## tetragonal InGa2AlAs4 (space group I-42m), donors: 5, acceptors: 5, bias: 0.3
HSE06 with spin-orbit coupling, on the junction's k-mesh results
calculated band gap of the junction's crystal, with spin-orbit coupling: 1.20 eV

## rhombohedral Zn2Ga2O5 (space group R3m)
HSE06 with spin-orbit coupling, on the junction's k-mesh results
calculated band gap of the junction's crystal, with spin-orbit coupling: 2.99 eV